Formula  Space group  Case  Functional  Remark  Result
Ti3W3C5  Cm  +0.8% (001) biaxial strain  DFT-PBEsol  -  density of states within about 0.4 eV of the Fermi level 0.363 states/eV per atom; energy relative to the unstrained cell 2.243 meV/atom; mean in-plane stress, positive in tension 4.090 GPa
ZrCo6Ge3Si3  P-6m2  at 6 GPa  MS2  -  density of states within about 0.4 eV of the Fermi level 0.462 states/eV per atom
Ag2CuSn  Pm  under uniaxial strain of +1.6% in the [010] direction  MS2  -  density of states within about 0.4 eV of the Fermi level 0.258 states/eV per atom
Al8Te3Se2S3  P4mm  -  DFT-PBE  -  density of states within about 0.4 eV of the Fermi level 0.293 states/eV per atom
NbWSe4  P-3m1  under biaxial strain of -2.4% in the (0001) plane, other dimensions fixed  r2SCAN+D3(BJ)  -  density of states within about 0.4 eV of the Fermi level 0.383 states/eV per atom; energy relative to the unstrained cell 18.19 meV/atom; mean in-plane stress, positive in tension -5.867 GPa
Mo3VS8  Imm2  -  r2SCAN+rVV10  -  density of states within about 0.4 eV of the Fermi level 0.230 states/eV per atom
Pt5B4  P63/mmc  -  DFT-PBEsol  -  density of states within about 0.4 eV of the Fermi level 0.357 states/eV per atom
TlSbSTe  Pmm2  -  rVV10  -  density of states within about 0.4 eV of the Fermi level 0.457 states/eV per atom
NbVN2  Pmmn  -  DFT-PBEsol  -  density of states within about 0.4 eV of the Fermi level 0.298 states/eV per atom; energy relative to the P-6m2 order -26.18 meV/atom
Cd7SnS4Se4  Cmmm  -  DFT-r2SCAN  -  density of states within about 0.4 eV of the Fermi level 0.094 states/eV per atom
NbPBr  P-6m2  under biaxial strain of -1.5% in the (0001) plane, other dimensions fixed  DFT (LDA)  -  density of states within about 0.4 eV of the Fermi level 0.647 states/eV per atom
Mn2PdCdSb2  Pm  -  DFT-PBE  doubtful: the cells may differ in a second way, such as a distortion that only some of them made, so their differences needn't come from the stated change  density of states within about 0.4 eV of the Fermi level 0.573 states/eV per atom; spin polarisation near the Fermi level -2.24 %; largest spin moment on one atom 3.427 μB
InBN2  P-6m2  -  rev-vdW-DF2  -  density of states within about 0.4 eV of the Fermi level 0.304 states/eV per atom
orthorhombic LaBCO  -  +1.5% (001) biaxial strain  DFT-r2SCAN  doubtful  density of states within about 0.4 eV of the Fermi level 0.318 states/eV per atom; energy relative to the unstrained cell 4.706 meV/atom
Fe2PtPdNi8  Pm  -4.5% uniaxial deformation along [001], cell otherwise fixed  DFT-PBE  -  density of states within about 0.4 eV of the Fermi level 1.055 states/eV per atom; spin polarisation near the Fermi level -52.78 %; largest spin moment on one atom 2.892 μB; uniaxial stress, positive in tension -15.95 GPa
Nb2WMoS8  Pmm2  +3% biaxial strain in the (010) plane  DFT-r2SCAN  -  density of states within about 0.4 eV of the Fermi level 0.365 states/eV per atom
V2Sn3S8Se2  P3m1  -  DFT-r2SCAN  -  density of states within about 0.4 eV of the Fermi level 0.406 states/eV per atom; spin polarisation near the Fermi level 76.47 %; largest spin moment on one atom 1.416 μB
W3VS8  Imm2  +1% uniaxial deformation along [100], cell otherwise fixed  GFN1-xTB (tight binding)  -  density of states within about 0.4 eV of the Fermi level 0.393 states/eV per atom; energy relative to the unstrained cell 0.986 meV/atom; uniaxial stress, positive in tension 1.678 GPa
CuSn2ZnO4  P4/nmm  -  PBE+D3(BJ)  -  density of states within about 0.4 eV of the Fermi level 0.196 states/eV per atom; spin polarisation near the Fermi level -8.30 %
W2TaN3  Immm  -  LDA (VWN)  -  density of states within about 0.4 eV of the Fermi level 0.474 states/eV per atom
Mo3ReS8  P-6m2  +2% uniaxial strain along [11-20]  DFT-r2SCAN  -  density of states within about 0.4 eV of the Fermi level 0.249 states/eV per atom
ZrTaF6  I4/mmm  -  BLYP  -  density of states within about 0.4 eV of the Fermi level 0.758 states/eV per atom
Na4Fe3ZnAs4  Pmm2  under uniaxial strain of +0.5% in the [100] direction  DFT-PBE  -  density of states within about 0.4 eV of the Fermi level 0.628 states/eV per atom; spin polarisation near the Fermi level -30.78 %; largest spin moment on one atom 2.563 μB; energy relative to the unstrained cell 0.153 meV/atom; uniaxial stress, positive in tension 0.253 GPa
Na7MnAs4  P-42m  1 GPa  DFT-PBEsol  doubtful  density of states within about 0.4 eV of the Fermi level 0.399 states/eV per atom; spin polarisation near the Fermi level 61.87 %